Simulation summary

Formula; Space group; Method; Remark; dE_g/dP (HSE06) [meV per GPa]; Band-gap deformation potential ∂E_g/∂ln V calculated with HSE06 [eV]
InErCs₂Br₆; C2/c; HSE06, on r²SCAN+rVV10's cells; 4f levels left out; -148.2; 2.38